compound  case  theory  remark  result
amorphous SiO2 with 1.4 free OH per nm²  etch step (*O)2Si(OH)2 + H2O(g) → (*O)Si(OH)3 + *OH (H2O breaking the Si-O back bond; once the site has reacted with 1 H2O), at the Si that starts bonded to O at 1.61, O at 1.63, O at 1.63 and O at 1.64 Å, whose 1.61 Å bond breaks, 1.45 nm² cell  transition-state theory on r2SCAN+rVV10  this method missed its lab check on barriers; one patch of a glass that a learned potential made; one site of one small amorphous model; the surface is metastable, as it has a lower form  log10 reaction rate (s⁻¹ per free site, from gas, 1 Torr, 250 °C) -6.8; log10 reaction rate (s⁻¹ per free site, from gas, 1 Torr, 600 °C) -3.4; log₁₀ of the surface reaction rate constant k (s⁻¹) from the adsorbed state at 25 °C -13.6; log₁₀ of the surface reaction rate constant k (s⁻¹) from the adsorbed state at 250 °C -2.8; log₁₀ of the surface reaction rate constant k (s⁻¹) from the adsorbed state at 600 °C 3.0
Ge(111), with one H on each top Ge atom  etch step (*Ge)2GeF2 + H2O(g) → (*Ge)GeF2(OH) + *GeH (H2O breaking the Ge-Ge back bond; once the site has reacted with 1 HF), 1.25 nm² cell  transition-state theory on rev-vdW-DF2//r2SCAN+rVV10  r2SCAN+rVV10 missed its lab check on barriers  log10 reaction rate (s⁻¹ per free site, from gas, 1 Torr, 25 °C) -15.5; log10 reaction rate (s⁻¹ per free site, from gas, 1 Torr, 250 °C) -7.9; log10 reaction rate (s⁻¹ per free site, from gas, 1 Torr, 600 °C) -3.7; log₁₀ of the surface reaction rate constant k (s⁻¹) from the adsorbed state at 25 °C -9.9; log₁₀ of the surface reaction rate constant k (s⁻¹) from the adsorbed state at 250 °C -0.8
Si(111) covered by 1 ML Cl (one per top Si atom)  etch step (*Si)3SiCl + H(g) → (*Si)2SiHCl + *Si• (H• breaking the Si-Si back bond), cell area 1.15 nm²  transition-state theory on HSE06-D3(BJ)//r2SCAN+rVV10 with a ωB97M-V cluster correction  r2SCAN+rVV10 missed its lab check on barriers; semilocal DFT tends to lower or remove radicals' barriers; the saddle may be that of another motion  log10 of the rate per empty site in s⁻¹ for gas-phase reactant at 1 Torr crossing the barrier at 25 °C -1.1; log10 of the rate per empty site in s⁻¹ for gas-phase reactant at 1 Torr crossing the barrier at 250 °C 1.5; log10 of the rate per empty site in s⁻¹ for gas-phase reactant at 1 Torr crossing the barrier at 600 °C 3.0
(0001)-oriented β-Si3N4 capped with Cl and NH at respective areal densities of 6.0 and 6.0 per nm²  etch step (*N)2(*NH)SiCl + H2O(g) → (*N)(*NH)SiCl(OH) + *NH (H2O breaking the Si-N back bond (to *N)), in-plane cell area of 1.50 nm²  transition-state theory on rev-vdW-DF2//r2SCAN+rVV10  r2SCAN+rVV10 missed its lab check on barriers  log10 reaction rate (s⁻¹ per free site, from gas, 1 Torr, 25 °C) -31.7; log10 reaction rate (s⁻¹ per free site, from gas, 1 Torr, 250 °C) -17.3; log10 reaction rate (s⁻¹ per free site, from gas, 1 Torr, 600 °C) -9.6; log₁₀ of the surface reaction rate constant k (s⁻¹) from the adsorbed state at 25 °C -25.7